## bare Mo(110) versus bare amorphous HfO2, initial uptake of MoCl5 after the inhibitor (dimethylamino)trimethylsilane (100 Pa; a layer with a one-molecule gap in each cell wherever it stays, which leaves bare HfO2 with none), at 10 Pa precursor
transition-state theory on rev-vdW-DF2//r2SCAN+rVV10 (no better than guessing on published processes) results
remark: this method missed its lab check on sticking probabilities; first steps on ideal surfaces, not a film's selectivity; one patch of a glass that a learned potential made; this approach missed its lab check on selectivity; uptake on Mo(110) may be too high; uptake on bare HfO2 may be too high
log10 of the uptake rate on Mo(110) over that on bare HfO2 (250 °C): 0.0
log10 of the uptake rate on Mo(110) over that on bare HfO2 (400 °C): 0.0
log10 of the uptake rate on Mo(110) over that on bare HfO2 (550 °C): 0.0